Calculated properties

Within TASK on r2SCAN geometries, ZnO (hexagonal, P63mc) with 2.78% Ge occupancy on the Zn site (1.2×10²¹ cm⁻³) (regularly spaced neutral dopants, constrained to the pristine r2SCAN cell, no SO coupling) (remark: not checked against measurements) is found to have a Fermi level above the conduction band edge (undoped host with as many electrons in jellium) of 1.641 eV. the F-43m InP host with selenium incorporated at 3.12% of the phosphorus lattice positions (6.1×10²⁰ cm⁻³) (periodically repeated neutral impurity, at the pure host's r2SCAN+rVV10 lattice constants, SOC not included) was studied in HSE06 on r2SCAN geometries (remark: not checked against measurements; the sampled k-points may miss some valleys), where its Fermi level above the conduction band edge equals 1.012 eV. 3C-SiC (F-43m) with As on 0.926% of the C sites (4.5×10²⁰ cm⁻³) (periodic array of neutral dopants, at the undoped r2SCAN lattice, no spin-orbit coupling) was studied in TASK on r2SCAN geometries (remark: not checked against measurements), where its Fermi level above the conduction band edge (undoped host with as many electrons in jellium) equals 0.325 eV. Within r²SCAN, InGaZnO4 (R3m) with Si on 6.25% of the In sites (7.7×10²⁰ cm⁻³) (crystal with Ga and Zn in separate layers, periodic array of neutral dopants, at the undoped r2SCAN lattice, no spin-orbit coupling) (remark: not checked against measurements) is found to have a Fermi level above the conduction band edge (undoped host with as many electrons in rigid bands) of 1.000 eV and a density of states at the Fermi level (undoped host with as many electrons in rigid bands) of 1.5e+21 per eV per cm³. ZnO (space group P63mc) with 1.39% Ge occupancy of the Zn sites (5.9×10²⁰ Ge atoms per cm³) (regularly spaced neutral dopants, constrained to the pristine r2SCAN cell, no SO coupling) was studied in TASK on r2SCAN geometries (remark: not checked against measurements), where its Fermi level above the conduction band edge (undoped host with as many electrons in rigid bands) equals 1.139 eV and its density of states at the Fermi level (undoped host with as many electrons in rigid bands) equals 2e+21 per eV per cm³. InGaZnO4 (R3m) with Zr on 11.1% of the In sites (1.4×10²¹ cm⁻³) (crystal with Ga and Zn in separate layers, periodic array of neutral dopants, at the undoped r2SCAN lattice, no spin-orbit coupling) was studied in HSE06 on r2SCAN geometries (remark: not checked against measurements), where its Fermi level above the conduction band edge (undoped host with as many electrons in jellium) equals 1.374 eV. Within TASK on r2SCAN geometries, Sb-doped Si (Fd-3m, 3.12 at.% substitutional Sb, 1.5×10²¹ cm⁻³) (regularly spaced neutral dopants, constrained to the pristine r2SCAN cell, no SO coupling) (remark: not checked against measurements) is found to have a Fermi level above the conduction band edge (undoped host with as many electrons in rigid bands) of 0.361 eV and a density of states at the Fermi level (undoped host with as many electrons in rigid bands) of 7.6e+21 per eV per cm³. Hf-doped InGaZnO4 (R3m, 11.1% of Zn sites substituted, 1.4×10²¹ cm⁻³) (Ga and Zn ordered into separate layers, periodic impurities in the neutral charge state, lattice vectors from r2SCAN before doping, SOC off) was studied in TASK on r2SCAN geometries (remark: not checked against measurements), where its Fermi level above the conduction band edge equals 1.767 eV. Within r²SCAN, ZnO (P63mc) with In on 2.78% of the Zn sites (1.2×10²¹ cm⁻³) (periodic array of neutral dopants, at the undoped r2SCAN lattice, no spin-orbit coupling) (remark: not checked against measurements) is found to have a Fermi level above the conduction band edge of 1.191 eV. Within LAK on r2SCAN geometries, GaN (P63mc) with Si on 1.39% of the Ga sites (6.1×10²⁰ cm⁻³) (periodic array of neutral dopants, at the undoped r2SCAN lattice, no spin-orbit coupling) (remark: not checked against measurements) is found to have a Fermi level above the conduction band edge (undoped host with as many electrons in rigid bands) of 0.929 eV and a density of states at the Fermi level (undoped host with as many electrons in rigid bands) of 1.3e+21 per eV per cm³. Within LAK on r2SCAN geometries, GaN (space group P63mc) with 2.08% Si occupancy of the Ga sites (9.2×10²⁰ Si atoms per cm³) (regularly spaced neutral dopants, constrained to the pristine r2SCAN cell, no SO coupling) (remark: not checked against measurements) is found to have a Fermi level above the conduction band edge (undoped host with as many electrons in jellium) of 1.137 eV. Bi-doped SiGe (F-43m, 6.25% of Si sites substituted, 1.5×10²¹ cm⁻³) (ordered alloy, periodically repeated neutral dopants, lattice constants fixed at the undoped r2SCAN values, no SOC) was studied in r²SCAN (remark: not checked against measurements; the sampled k-points may miss some valleys), where its Fermi level above the conduction band edge (undoped host with as many electrons in jellium) equals 0.361 eV.